Computed values

GGA-PBEsol gives O3 Sr1 Ta1 (I4/mcm, #140) (+1% uniaxial strain along [110]) a volume of 13.1 Å³ per atom.
HSE predicts that In2TiBr2I4 (C2/m) (on the lattice of In2ZrBr2I4) (remark: doubtful) has a hole mass (harmonic mean over directions) of 0.835 m_e.
WC gives Co4 Ni1 Si9 W1 (R3m, #160) a density of states within about 0.4 eV of the Fermi level of 0.324 states/eV per atom.
r²SCAN gives As1 C4 P3 Ti2 V6 (Cm, #8) a volume of 11.6 Å³ per atom.
r²SCAN predicts that Fe1 Ga5 Ta1 (P4/mmm, #123) (-2.25% biaxial strain in the (001) plane) has a theoretical band gap of 0.00 eV.
GGA-PBEsol gives Ca1 In1 Zn1 (C2/m, #12) a volume of 23.1 Å³ per atom.
GGA-PBEsol predicts that Ni3 O7 Zn1 (R-3, #148) (-1% biaxial strain in the (0001) plane) has an energy relative to the unstrained cell of 2.260 meV/atom and a mean in-plane stress, positive in tension of -3.463 GPa.
vdW-DF-C09 predicts that Mn2Ga2S5 (P-3m1) (spins ferromagnetic) has a magnetic moment of 1.05 μB per atom.
MACE-MPA-0 (machine-learned potential) gives B1 Ba1 Ga1 O4 (Pnma, #62) (remark: without LO-TO splitting) a highest zone-center phonon of 1199 cm⁻¹.
r2SCAN+D3(BJ) gives Al1 Ga1 Te3 (Cmc21, #36) a hole mass (harmonic mean over directions) of 0.544 m_e and a median energy of the optical transitions of 4.186 eV.
r²SCAN predicts that Br12 Os1 S2 (C2/m, #12) has a hole mass (harmonic mean over directions) of 2.545 m_e and a largest spin moment on one atom of 1.302 μB.
GGA-PBEsol gives Bi1 P1 Sr2 Zn1 (P21/m, #11) a formation energy of -0.83 eV per atom.
GGA-PBEsol gives IrNi2Sn (P4/mmm) a density of states within about 0.2 eV of the Fermi level of 1.094 states/eV per atom and a mean Fermi velocity of 2.043 10⁵ m/s.
HSE06+D3 predicts that Bi1 In1 Se2 Te1 (R-3m, #166) has a volume of 29.3 Å³ per atom.
r²SCAN gives BaAu2Si (P63/mmc) (on the lattice of BaNi2Si) an elastic constant C33 of 187.8 GPa, an elastic constant C44 of 50.79 GPa, a Poisson's ratio (Hill average) of 0.378, a longitudinal speed of sound in a polycrystal of 4.453 km/s, a transverse speed of sound in a polycrystal of 1.970 km/s and an elastic Debye temperature of 245.0 K.
r2SCAN+SOC predicts that Nb3GaN (Cmcm) has a density of states within about 0.2 eV of the Fermi level of 0.464 states/eV per atom.
GGA-PBEsol gives cubic indium germanate (+1.5% biaxial strain in the (111) plane, other dimensions held) (remark: doubtful) a hole mass (harmonic mean over directions) of 1.849 m_e.
PBEsol+DMFT predicts that Al2 Fe1 Sr1 (Cmcm, #63) (remark: not the ground state) has a largest lasting moment of a d shell in the paramagnet of 1.410 μB, a largest instantaneous moment of a d shell of 2.064 μB and a mass enhancement of the quasiparticles of 2.515.
HSE gives Ni1 O7 S2 (P-1, #2) a magnetic moment of 0.20 μB per atom.
PET-OMat-S (machine-learned potential) gives Os1 Se4 (C2/m, #12) a formation energy of -0.04 eV per atom.
GGA-PBEsol gives Nb8 Rh1 (I4/mmm, #139) a formation energy of -0.15 eV per atom.
HSEsol+SOC gives Co1 Pd2 Pt1 Si5 (P3m1, #156) (+3% uniaxial strain along [0001]) (remark: doubtful) an energy relative to the unstrained cell of 4.709 meV/atom.
r²SCAN predicts that Fe1 Ga4 Mn4 Ni4 Ru3 (P-43m, #215) (+1.5% uniaxial strain along [111]) has a largest spin moment on one atom of 3.452 μB and a uniaxial stress, positive in tension of 4.341 GPa.
PBEsol0 predicts that Pb7SnSe8 (Fm-3m) (+1% biaxial strain in the (001) plane) has a theoretical smallest direct gap of 0.914 eV.
MVS predicts that Mg1 S2 Te2 Zn3 (R3m, #160) has a theoretical smallest direct gap of 1.520 eV.
M06-SX gives C2H2BClF3N (P-1) (at 1 GPa) (remark: doubtful) a hole mass (harmonic mean over directions) of 3.656 m_e.
r²SCAN gives Mg2 Pb1 S3 (P3m1, #156) a volume of 26.2 Å³ per atom.
optB88-vdW gives Ba2BiNbO6 (R3) an electron effective mass of 2.00 electron masses.
r²SCAN gives Fe2 Se4 Zn1 (C2/m, #12) (remark: doubtful: the cell isn't fully relaxed) a lowest optical phonon at the zone centre (negative if imaginary) of -459.7 cm⁻¹.
HSE gives Rb4CuAu3O8 (Cm) (at 1 GPa) a volume of 20.7 Å³ per atom.
HSE gives Al5 Co6 Ga3 (Pm, #6) (remark: doubtful: it includes the strain energy of another functional's geometry) a formation energy of -0.20 eV per atom.
r²SCAN gives kotulskite (PdTe) (P63/mmc) (+2.25% shear strain between [1-100] and [0001]) a density of states within about 0.2 eV of the Fermi level of 0.502 states/eV per atom, a mean Fermi velocity of 5.903 10⁵ m/s, an energy relative to the unstrained cell of 0.572 meV/atom and a shear stress of 0.368 GPa.